Relaxed structures from a DFT study of one Cs atom on free-standing monolayer 1T-ZrS2 with one S vacancy in the upper face

They can include metastable forms and reference structures, such as a clean host or a free molecule. Learned potentials proposed many of the starting structures, and made any amorphous part.

A slab (CsS31Zr16, net moment 1 μB), relaxed in r2SCAN+rVV10:
48
Lattice="14.7135 0 0 -7.3568 12.7423 0 0 0 17" pbc="T T F"
S 3.866 2.204 5.716
S 10.905 2.193 5.656
S 7.378 8.288 5.716
S 0.037 2.05 5.862
S 7.365 2.139 5.873
S -1.803 5.31 5.856
S 1.895 5.307 5.876
S 5.546 5.287 5.906
S 9.18 5.284 5.85
S 3.71 8.439 5.885
S -3.642 8.459 5.877
S 0.035 8.468 5.878
S -5.54 11.694 5.871
S -1.793 11.667 5.871
S 1.857 11.656 5.855
S 5.603 11.691 5.86
Zr 2.146 1.196 7.006
Zr 12.638 1.21 6.956
Zr 7.403 10.281 7.008
Zr 9.138 1.034 7.276
Zr 0.053 4.251 7.275
Zr 11.025 4.319 7.27
Zr 9.27 7.342 7.347
Zr -1.808 7.419 7.318
Zr 1.862 7.419 7.334
Zr -3.642 10.592 7.296
Zr 0.027 10.585 7.305
Zr 3.703 10.567 7.265
Zr 5.622 1.036 7.354
Zr 7.37 4.246 7.37
Zr 3.744 4.292 7.384
Zr 5.516 7.352 7.382
S 11.157 0.028 8.647
S 3.629 0.027 8.673
S 1.858 3.064 8.675
S 12.91 3.067 8.664
S 5.632 9.606 8.671
S 9.149 9.588 8.683
S 5.557 3.163 8.821
S 9.241 3.162 8.764
S -3.624 6.331 8.832
S 0.029 6.315 8.771
S 7.399 6.354 8.815
S -1.825 9.554 8.765
S 1.905 9.566 8.777
S 0.067 12.733 8.829
S 3.711 6.357 8.867
Cs 11.052 2.101 11.344

A slab (CsS31Zr16, net moment 1 μB), relaxed in r2SCAN+rVV10:
48
Lattice="14.7135 0 0 -7.3568 12.7423 0 0 0 17" pbc="T T F"
S 3.845 2.21 5.709
S 10.868 2.209 5.706
S 7.357 8.313 5.658
S -0.001 2.059 5.863
S 7.358 2.121 5.901
S -1.851 5.32 5.864
S 1.851 5.321 5.869
S 5.544 5.27 5.852
S 9.173 5.272 5.861
S -3.664 8.485 5.856
S 0.003 8.496 5.874
S 3.659 8.486 5.858
S -5.569 11.708 5.862
S -1.812 11.696 5.877
S 1.813 11.692 5.872
S 5.564 11.71 5.86
Zr 2.106 1.232 6.998
Zr 12.604 1.229 6.996
Zr 7.351 10.304 6.96
Zr 0.001 4.256 7.289
Zr 3.714 4.317 7.344
Zr 11.003 4.314 7.344
Zr -1.828 7.434 7.306
Zr 1.829 7.432 7.313
Zr 5.46 7.353 7.268
Zr 9.249 7.356 7.271
Zr -3.645 10.626 7.272
Zr 0 10.611 7.327
Zr 3.647 10.627 7.274
Zr 5.588 1.062 7.378
Zr 9.124 1.061 7.378
Zr 7.353 4.22 7.367
S 3.577 0.042 8.665
S 11.133 0.043 8.666
S 1.834 3.091 8.674
S 12.875 3.093 8.667
S 5.601 9.609 8.662
S 9.11 9.609 8.653
S 5.51 3.194 8.812
S 9.198 3.195 8.815
S -0.003 6.348 8.761
S 3.693 6.402 8.827
S 7.355 6.384 8.757
S 11.01 6.399 8.825
S -1.877 9.574 8.777
S 1.872 9.575 8.773
S 7.354 0.001 8.861
Cs 7.358 8.473 11.342

A slab (CsS31Zr16, net moment 1 μB), relaxed in r2SCAN+rVV10:
48
Lattice="14.7135 0 0 -7.3568 12.7423 0 0 0 17" pbc="T T F"
S 3.901 2.255 6.147
S 10.81 2.252 6.146
S -0.005 2.101 6.193
S 7.353 8.237 6.152
S -5.549 11.696 6.194
S 5.534 11.694 6.197
S -1.884 5.31 6.325
S 1.88 5.316 6.334
S -3.701 8.446 6.334
S 0.005 8.489 6.343
S 3.693 8.452 6.342
S -1.811 11.722 6.33
S 1.814 11.718 6.328
S 7.359 2.177 6.434
S 5.569 5.278 6.411
S 9.147 5.278 6.431
Zr 2.096 1.225 7.292
Zr 12.611 1.216 7.292
Zr 7.346 10.313 7.301
Zr 0.004 4.268 7.717
Zr -3.659 10.608 7.699
Zr 3.662 10.606 7.719
Zr 5.579 1.073 7.846
Zr 9.128 1.069 7.849
Zr 3.724 4.305 7.844
Zr 10.995 4.303 7.846
Zr -1.838 7.436 7.755
Zr 1.848 7.426 7.778
Zr 5.489 7.359 7.847
Zr 9.218 7.369 7.846
Zr -0.003 10.615 7.757
Zr 7.347 4.25 7.967
S 3.494 0.043 9.059
S 11.214 0.049 9.068
S 1.781 3 9.084
S 12.923 3.007 9.07
S 5.647 9.698 9.087
S 9.069 9.695 9.064
S -0.007 6.327 9.201
S -1.884 9.583 9.209
S 1.874 9.586 9.205
S 5.474 3.16 9.339
S 9.235 3.164 9.342
S -3.661 6.389 9.308
S 3.643 6.395 9.316
S 7.358 6.421 9.335
S -0.005 12.723 9.308
Cs -0.002 0.02 10.854

A slab (CsS31Zr16, net moment 1 μB), relaxed in r2SCAN+rVV10:
48
Lattice="14.7135 0 0 -7.3568 12.7423 0 0 0 17" pbc="T T F"
Cs 12.948 0.993 5.656
S 3.815 2.216 8.198
S 7.341 8.328 8.206
S 10.926 2.184 8.286
S -3.685 8.473 8.333
S -0.007 8.493 8.333
S -1.829 11.695 8.325
S 7.369 2.149 8.395
S -1.858 5.289 8.384
S 1.827 5.303 8.375
S 5.526 5.3 8.397
S 9.178 5.281 8.377
S 3.679 8.502 8.385
S -5.598 11.726 8.35
S 1.849 11.707 8.384
S -0.056 2.049 8.458
S 5.561 11.769 8.46
Zr 2.12 1.214 9.525
Zr 7.378 10.295 9.54
Zr 12.578 1.248 9.742
Zr 5.596 1.054 9.838
Zr -1.847 7.442 9.787
Zr 1.824 7.439 9.788
Zr 9.242 7.357 9.837
Zr -3.673 10.608 9.752
Zr -0.015 10.611 9.775
Zr 9.099 1.058 9.896
Zr -0.011 4.284 9.86
Zr 3.708 4.319 9.866
Zr 7.358 4.251 9.896
Zr 10.987 4.343 9.9
Zr 5.479 7.371 9.861
Zr 3.645 10.603 9.852
S 3.603 0.033 11.151
S 1.845 3.085 11.182
S -1.869 9.579 11.222
S 5.604 9.603 11.184
S 9.135 9.611 11.171
S 11.057 0.011 11.274
S 5.506 3.172 11.298
S 9.189 3.188 11.322
S 12.883 3.161 11.298
S -3.651 6.418 11.344
S -0.005 6.387 11.263
S 3.666 6.383 11.332
S 7.362 6.388 11.294
S 1.826 9.561 11.268
S -0.022 12.714 11.339

A slab (CsS31Zr16, net moment 1 μB), relaxed in r2SCAN+rVV10:
48
Lattice="14.7135 0 0 -7.3568 12.7423 0 0 0 17" pbc="T T F"
Cs 0.001 4.297 5.691
S 10.894 2.229 8.147
S 3.813 2.227 8.166
S 7.356 8.31 8.156
S 7.353 2.157 8.326
S 5.524 5.291 8.344
S 9.184 5.293 8.343
S -3.673 8.47 8.328
S 0 8.465 8.311
S 3.668 8.468 8.326
S -5.579 11.738 8.327
S -1.834 11.692 8.291
S 1.83 11.688 8.284
S 5.574 11.734 8.314
S 0.001 2.089 8.369
S -1.827 5.301 8.362
S 1.827 5.3 8.368
Zr 2.123 1.224 9.503
Zr 12.584 1.222 9.48
Zr 7.352 10.302 9.454
Zr -3.668 10.621 9.736
Zr 0 10.62 9.726
Zr 3.669 10.622 9.731
Zr 5.599 1.056 9.788
Zr 9.112 1.057 9.778
Zr 7.355 4.248 9.845
Zr 10.982 4.312 9.841
Zr 5.47 7.365 9.81
Zr 9.239 7.366 9.811
Zr -1.84 7.459 9.788
Zr 1.838 7.459 9.791
Zr 0 4.261 9.906
Zr 3.729 4.314 9.852
S 3.623 0.041 11.123
S 11.092 0.044 11.11
S 5.596 9.62 11.114
S 9.111 9.619 11.11
S 1.852 3.078 11.192
S 12.853 3.073 11.174
S 7.355 6.386 11.243
S -1.859 9.596 11.212
S 1.854 9.598 11.207
S 5.521 3.17 11.264
S 9.19 3.17 11.261
S -3.678 6.391 11.304
S -0.004 6.388 11.259
S 3.669 6.397 11.309
S 0 12.74 11.266

A slab (CsS31Zr16, net moment 1 μB), relaxed in r2SCAN+rVV10:
48
Lattice="14.7135 0 0 -7.3568 12.7423 0 0 0 17" pbc="T T F"
Cs -7.349 12.737 5.676
S 3.813 2.198 8.21
S 10.901 2.2 8.201
S 7.358 8.341 8.213
S -1.846 5.304 8.341
S 1.847 5.306 8.349
S 0.003 8.491 8.322
S 1.84 11.688 8.343
S 0 2.055 8.39
S 7.357 2.146 8.382
S 5.54 5.296 8.366
S 9.176 5.296 8.379
S -3.691 8.489 8.358
S 3.686 8.487 8.353
S -5.585 11.718 8.396
S -1.841 11.692 8.356
S 5.578 11.714 8.391
Zr 2.122 1.241 9.578
Zr 12.586 1.231 9.562
Zr 7.345 10.283 9.582
Zr 5.598 1.062 9.85
Zr 9.113 1.055 9.848
Zr 0.002 4.285 9.812
Zr 3.717 4.33 9.846
Zr 10.999 4.324 9.847
Zr -1.834 7.433 9.767
Zr 1.835 7.434 9.773
Zr 5.466 7.356 9.847
Zr 9.237 7.361 9.85
Zr -3.645 10.598 9.812
Zr 0.001 10.613 9.766
Zr 3.646 10.596 9.812
Zr 7.355 4.248 9.885
S 3.609 0.035 11.182
S 11.1 0.038 11.178
S 1.826 3.115 11.2
S 12.875 3.111 11.182
S -0.006 6.372 11.237
S -1.847 9.563 11.247
S 1.836 9.563 11.239
S 5.572 9.604 11.2
S 9.133 9.601 11.185
S 5.504 3.184 11.289
S 9.202 3.183 11.295
S -3.664 6.388 11.322
S 3.645 6.392 11.324
S 7.353 6.384 11.287
S -0.006 12.725 11.321
